Computed values

At the transition-state theory on r²SCAN+rVV10 level, a single Ir adatom at an A step (with a square microfacet), with Mg in every second site of its edge, of Ir(111) (remark: this method missed its lab check on barriers; the adatom is metastable, as it's lower once it enters or rearranges the surface; the added element's arrangement is assumed; the prefactor is assumed, and may be tenfold off) shows a step-edge exchange rate per path for adatom descent at 25 °C of 2.3e+09 s⁻¹, a step-edge exchange rate per path for adatom descent at 100 °C of 9.3e+09 s⁻¹, a step-edge exchange rate per path for adatom descent at 250 °C of 4.7e+10 s⁻¹ and a step-edge exchange rate per path for adatom descent at 400 °C of 1.2e+11 s⁻¹.